Computed values

hexagonal La2O3 (space group P-3m1), interstitial H, charge +1, Cs symmetry, local vibrational mode: the 3rd highest of 3, a bend or wag of H across its bond to O by r²SCAN (remark: its lab check passed, but had no case like this; the structure may be metastable in r2SCAN; may lie within the host's longitudinal optical band) => ω<sub>harm</sub> 563 cm-1
product complex of the gas-phase protolysis CoCp2 + HCOOH → Co(HCOO)Cp + CpH, doublet by ωB97X-D3(BJ) => H-C internuclear distance for the bond formed in going from reactants to products 1.10 angstrom, MBO of the H–C bond that forms in the reaction 0.92
SiH3OCH(CH2N(CH3)2)(CH3) adsorbed on Cu(111) by RPBE//rev-vdW-DF2 (remark: the same calculation in rev-vdW-DF2 missed its lab check; some starts fell apart, so it may be short-lived) => binding energy to the surface (negative if bound) 0.32 eV, formation energy w.r.t. CH<sub>4</sub>(g), NH<sub>3</sub>(g), H<sub>2</sub>O(g), SiH<sub>4</sub>(g) and H<sub>2</sub>(g) 5.57 eV
oxygen vacancy, low-density amorphous InGaZnO<sub>4</sub>, 5.24 g/cc, mean over sites by DD-PBE0 (remark: a learned potential made the glass; not checked against measurements) => lowest single-step vacancy migration energy, charge state +2 0.74 eV
hydrolytic cleavage of the Ge-Ge bond of GeH(OH)<sub>2</sub>-GeH<sub>3</sub> in liquid water (cluster model for Ge), 3 further explicit waters, in pure water, an alternative to the lowest path found, associative path by r2SCAN-D4/SMD//B3LYP-D4 (remark: this method missed its lab check; ωB97M-V's barriers for Ge and SiGe are far above those from measured etch rates) => ΔG‡ at 25 °C (maximum rise in G from the reactants or any prior minimum) 134.0 kJ/mol
wurtzite indium nitride (space group P6<sub>3</sub>mc), P<sub>In</sub>, charge +2, no free-carrier scattering, averaged over directions by HSE06 (partly with r2SCAN force constants) + T-matrix and Boltzmann transport (remark: the same calculation in r2SCAN missed its lab check on dopants that give free carriers; the defect's scattering is probably a little low) => number density of defects degrading the 300 K lattice thermal conductivity by 10% 3.9e+18 cm^-3, number density of defects degrading the 300 K lattice thermal conductivity by 50% 7.5e+19 cm^-3
cyclo[CH2CH2CH2CH2CH] adsorbed on Ir(111) by rev-vdW-DF2 (remark: this method missed its lab check) => formation energy relative to CH<sub>4</sub>(g) and H<sub>2</sub>(g) 3.19 eV
the aqueous cleavage of the Si-O bond of Si(NH2)3-OSiH3 (a cluster model of silicon oxynitride) by HF, 3 further explicit waters, etchant at 1 mol/L, associative path by LC-ωPBE-D3(BJ)/SMD//B3LYP-D4 (remark: this method missed its lab check) => Gibbs free energy of the reactant complex relative to the separated reactants at 25 °C 0.5 kJ/mol, Gibbs free energy of the first transition state (Si-O bond formation and H transfer) relative to the separated reactants at 25 °C 27.7 kJ/mol, free-energy difference at 25 °C (first intermediate, an adduct, minus separated reactants) -12.6 kJ/mol, G(TS2, 2 H transfers) − G(separated reactants) at 25 °C -12.9 kJ/mol, ΔG(separated reactants → adduct Int2) at 25 °C -65.0 kJ/mol, free-energy change at 25 °C on going from the isolated reactants to the third transition state (formation of the Si-F bond) -16.3 kJ/mol
atomic O adsorbed on Ni/Si-terminated NiSi(111) precovered with 13.0 Si per nm², 1.16 nm² cell by r2SCAN+rVV10//rev-vdW-DF2 (remark: the same calculation in rev-vdW-DF2 missed its lab check on clean surfaces) => formation energy relative to H<sub>2</sub>O(g) and H<sub>2</sub>(g) -1.50 eV, change in adsorption energy relative to the clean surface (positive = weaker binding) -0.08 eV
α-cristobalite SiO<sub>2</sub>(101) terminated by 4.9 non-geminal single silanol groups per nm², reaction O-Mg(C5H5)* + H2O → O-Mg(OH)* + CpH (co-reactant's ligand exchange; following O-H* + MgCp2 → O-Mg(C5H5)* + CpH; the grafted Mg is bonded to one O and one OH of the surface), 1.63 nm² cell by rev-vdW-DF2//r2SCAN+rVV10 (remark: not checked against measurements) => adsorption energy of the reactant before it reacts (negative values mean binding) -0.93 eV, E<sub>rxn</sub> (separated products vs. separated reactants) -0.21 eV, energy change from separated reactants to products still adsorbed on the surface -0.80 eV, E<sub>des</sub> of the gaseous product 0.60 eV
polar orthorhombic (Pca21) HfO<sub>2</sub> with Mg on 3.12% of the cation sites and compensating vacancies on 1.56% of the O sites, (001) film at +1% biaxial strain, one quasi-random Hf31MgO63 cell, single domain, axis 1 the long one and 3 along the polarization as counted from fluorite by GGA-PBEsol (remark: not checked against measurements) => e33 -1.52 C/m2, e31 -1.96 C/m2, e32 -1.48 C/m2, e15 -0.37 C/m2, e24 0.56 C/m2
joint attack of HF and H<sub>3</sub>O⁺ on Si(OH)<sub>3</sub>-OAl(OH)<sub>2</sub>(H<sub>2</sub>O) (a cluster representing aluminum silicate) that breaks the Si–O bond in water, 3 further explicit waters, etchant at 1 mol/L, its parts already together, an alternative to the lowest path found, associative path by r2SCAN-D4/SMD//B3LYP-D4 (remark: this method missed its lab check; the metal has fewer neighbors than in many solids, so may react far more easily than its film; the metal may hold too few waters; forms with a further bridge, which can be much lower, were left out) => ΔG‡ at 25 °C (maximum rise in G from the reactants or any prior minimum) 51.3 kJ/mol
monoclinic hafnium oxide, Ag<sub>i</sub>, net spin 0 μB at charge +3 and 1 μB at charge +2 by r2SCAN + one-dimensional multiphonon theory with HSE06 coupling (remark: the host also self-traps holes; the repulsion is overstated; such values missed their lab check badly, and real capture can be far faster) => hole capture cross-section σ<sub>p</sub> at 300 K via direct multiphonon emission, defect charge q = +2 before capture 4.6e-20 cm²
gaseous RhMe2⁺, triplet, cation of: dimethylrhodium by B2GP-PLYP-D3(BJ)//ωB97X-D3(BJ) (remark: the singlet is spin-contaminated, so the true gap may differ much; a ground state's spin is unsure) => E(singlet) − E(triplet) 0.03 eV
a-In–Ga–Zn–O with cation ratio In:Ga:Zn = 4:2:3, Ga atom (bonded to 4 O at 1.79 to 1.88 Å), defect-free, quenched sample 2 by r²SCAN (remark: such values missed their lab check; a learned potential made the glass) => ⁷¹Ga quadrupole coupling constant (C_Q) -18.9 MHz, electric field gradient asymmetry parameter 0.72
ZrO<sub>2</sub>(-111) (monoclinic, hydroxylated, bridging OH at 4.5 nm⁻²), O atom (in C7H12NOZr; bonded to H and Zr, and to Zr of the surface) of the adsorbed product of the step O-Zr(C5H5)(NMe2)2* + H2O → O-Zr(C5H5)(NMe2)(OH)* + HNMe2 (earlier: ZrCp(NMe2)3 binds at O-H and loses NMe2 as HNMe2), coverage 0.75 per nm² by r2SCAN ΔSCF on r2SCAN+rVV10 geometries (remark: its lab check passed, but had no case like this; the product may have lower forms) => O 1s binding energy (referenced to the vacuum level of the adsorbate-free surface, calibrated to one measured line) 536.66 eV, O 1s binding energy shift relative to the substrate peak 2.00 eV, initial-state contribution to the O 1s core-level shift relative to the substrate peak 0.95 eV, final-state relaxation term in BE(O 1s) − BE(substrate O 1s) 1.05 eV
dissociative ionization of gaseous TaCl<sub>4</sub>(OAc) into TaCl<sub>3</sub>(OAc) + Cl⁺ + 2 e⁻ by electron impact by PBE0-D3(BJ)//ωB97X-D3(BJ) (remark: not checked against measurements) => thermochemical onset at 0 K 16.83 eV
gaseous AlH(OH)2, name: hydridodihydroxoaluminium by B2GP-PLYP-D3(BJ)//ωB97X-D3(BJ) (remark: not checked against measurements; the ion is at best metastable) => adiabatic electron affinity EA_ad -0.10 eV, vertical detachment energy of the anion 0.78 eV
Al2O3 on Al0.25Ga0.75N(0001), O atom (bonded to 2 Al at 1.71 to 1.72 Å with an angle of 137°; 5.1 Å from the defect's centre; 1.5 Å into the amorphous Al2O3 from the interface at the N face (000-1) of Al0.25Ga0.75N) at an O vacancy (charge 0; 1.1 Å into the amorphous Al2O3 from the interface at the N face (000-1) of Al0.25Ga0.75N) in a stack by HSE06 ΔSCF (remark: atoms' shifts narrowly missed their lab check; one small model of the interface; the glass has partly ordered; atoms move off their sites) => O 1s BE shift (reference: mean peak position inside the amorphous Al<sub>2</sub>O<sub>3</sub>, defect absent) -1.27 eV
the hcp Ti(0001) / fcc Ir(111) junction, listed from the bottom up, matched at 13:16 surface cells, strained by up to 1.4%, each crystal's close-packed rows turned from the last one's by 14° by RPBE (remark: the same calculation in r2SCAN missed its lab check; an idealized interface) => adhesion work of Ir atop Ti 4.86 J m⁻²
krypton–niobium neutral-atom pair in isolation, lowest electronic state found, relative to the separate atoms by scalar-relativistic MP2 (remark: not checked against measurements) => pair interaction energy at an interatomic distance of 0.4 Å 4323.7 eV, pair interaction energy at an interatomic distance of 0.45 Å 3158.6 eV, pair interaction energy at an interatomic distance of 0.5 Å 2272.3 eV, pair interaction energy at an interatomic distance of 0.6 Å 1223.0 eV, pair interaction energy at an interatomic distance of 0.7 Å 721.5 eV, pair interaction energy at an interatomic distance of 0.8 Å 454.9 eV
Si2N2O (space group Cmc21), F on O's site next to a vacancy of N, charge -2 by r²SCAN => Bader charge of one Si atom 0.3 Å from the defect center 1.86 e, Bader charge of one N atom 2.1 Å from the defect center -2.27 e, Bader charge of one N atom 2.2 Å from the defect center -2.28 e, Bader charge of one Si atom 2.2 Å from the defect center 1.92 e, Bader charge of one Si atom 2.4 Å from the defect center 2.05 e, Bader charge of one N atom 3.1 Å from the defect center -2.29 e
Mo (space group Im-3m), free-standing 0.16 nm thick (100) film, 1 atomic layer, 300 K, current along [001] by PBEsol on rescaled r2SCAN geometries (remark: not checked against measurements; the relaxation wasn't fully converged) => ballistic conductance per unit width at E − E<sub>F</sub> = -0.2 eV 3.79 G₀/nm, ballistic conductance per unit width at E − E<sub>F</sub> = -0.1 eV 3.81 G₀/nm, ballistic conductance per unit width at E − E<sub>F</sub> = +0.1 eV 5.16 G₀/nm, ballistic conductance per unit width at E − E<sub>F</sub> = +0.2 eV 5.60 G₀/nm
NMe3 adsorbed on fluorinated α-Al2O3(0001), with 15.3 bridging F per nm², coverage 0.73 per nm², intact by rev-vdW-DF2//r2SCAN+rVV10 (remark: not checked against measurements) => ΔE<sub>ads</sub> (negative means binding) -0.37 eV
bare RuAl(110) surface, O atom (bonded to C and Ti, and to Ru of the surface) of intact adsorbed Ti(OMe)4, coverage 1.00 per nm² by r2SCAN on r2SCAN+rVV10 geometries => Bader charge on O in the ground state -1.15 e, Bader charge of O with the core hole (hole charge included) -0.73 e, increase in the adsorbate's Bader electron population with the core hole (an overestimate of the charge transfer) 0.60
one Ga adatom on free-standing graphene with a V2(H)4 divacancy, i.e. one H bonded to each of the 4 rim atoms, where it lands by r2SCAN+rVV10 (remark: this method missed its lab check) => vertical distance from the sheet midplane 2.05 angstrom
3C polytype of SiC (F-43m) in which indium substitutes for 0.926% of the carbon atoms (4.5×10²⁰ dopants per cm³), periodic array of neutral dopants, at the undoped r2SCAN lattice, no spin-orbit coupling by TASK on r2SCAN geometries (remark: not checked against measurements) => calculated centre of gravity of the minority-spin impurity band in the band gap above the top of the valence band 1.62 eV, calculated E<sub>min</sub> − E<sub>V</sub> for the minority-spin impurity band in the band gap 1.56 eV, calculated height of the minority-spin in-gap dopant band top above the VB edge 1.70 eV, occupancy of the minority-spin in-gap impurity band 67 %, In character of the minority-spin in-gap impurity band 31 %, contribution of the atoms neighboring In to the minority-spin in-gap impurity band 25 %
amorphous In-Ga-Zn oxide (In:Ga:Zn = 5:1:3), In atom (bonded to 6 O; to 5 O without the defect; 3.86 Å from the defect) at an O vacancy holding one H (charge +1; as H on metal; the missing O was bonded to 1 Ga and 2 Zn; nearest metals Ga at 1.9 Å, Zn at 2.0 Å, Zn at 2.3 Å, In at 3.0 Å and Ga at 3.4 Å) by r²SCAN (remark: such values missed their lab check, which had only other elements; a learned potential made the glass; the sign means little, as η is near 1) => C_Q (e²qQ/h) of ¹¹⁵In -190 MHz, electric field gradient asymmetry parameter 0.96
HfO<sub>2</sub> on SiO<sub>2</sub> (both amorphous), Hf atom (bonded to 6 O at 2.00 to 2.32 Å; 0.0 Å from the defect's centre; 2.0 Å into the amorphous HfO2 from the interface) at a regular Hf atom (as a self-trapping site) (charge -2; 2.0 Å into the amorphous HfO2 from the interface) in a stack by HSE06 ΔSCF (remark: atoms' shifts narrowly missed their lab check; one small model of the interface; includes a wider rearrangement of the stack; the frozen core made Hf's shifts 21% too large in test molecules) => Hf 4f BE shift (reference: mean peak position inside the amorphous HfO<sub>2</sub>, defect absent) -2.06 eV
RuH(PF<sub>2</sub>)<sub>2</sub>(PF<sub>3</sub>)<sub>2</sub>* dissociation into RuH(PF<sub>2</sub>)<sub>2</sub>(PF<sub>3</sub>)* and PF<sub>3</sub>* on Ru(0001) by r2SCAN+rVV10//rev-vdW-DF2 (remark: this method puts whole depositions too far uphill; a bond is so stretched that an adsorbate may be little more than its pieces) => Δ<sub>r</sub>E for separately adsorbed species -0.33 eV
F-doped amorphous In-Zn-O (one F_O, In:Zn = 5:1), at an O site originally bonded to Zn at 1.93 Å, In at 2.10 Å, In at 2.14 Å, Fermi level at the conduction band minimum, against ½F2 and ½O2 by HISS (remark: a learned potential made the glass; not checked against measurements; one site in one model) => defect formation energy E^f[X^q] for q = +1 -1.81 eV
the reaction MoO(OH)Cl2* → MoOCl2* + OH* on Mo/N-terminated β-Mo2N(001) by harmonic transition-state theory on r2SCAN+rVV10//rev-vdW-DF2 (remark: the same calculation in rev-vdW-DF2 missed its lab check on barriers; may include the slab's own magnetism) => log10(k<sub>1</sub>/s⁻¹), forward step, T = 200 °C 2.7, log10(k<sub>1</sub>/s⁻¹), forward step, T = 300 °C 4.6, log10(k<sub>1</sub>/s⁻¹), forward step, T = 400 °C 6.0, base-10 logarithm of the per-site reverse rate constant in s⁻¹ at 300 °C and unit coverages 11.9